Simulation summary

With DFT-r2SCAN, we obtain for C<sub>3</sub>ReW<sub>2</sub> (P-6m2) an E<sub>form</sub> of -0.07 eV/atom.